Calculated properties

[rSCAN] Mg₃Zn₂O₅ in No. 71 (remark: doubtful: it includes the strain energy of another functional's geometry): ΔEf = -2.46 eV atom⁻¹
[GGA-PBE] Sr4ScNbO8 in C2/m, -0.5% uniaxial strain along [010]: ΔE vs. the undeformed cell = 0.279 meV/atom, σ_uniaxial (tensile > 0) = -1.078 GPa